DFT results

Formula & Space group & Theory & Formation energy [eV/atom] \\
\hline
CoHfS$_{3}$ & R$\bar{3}$, no. 148 & r2SCAN+rVV10 & -1.2 \\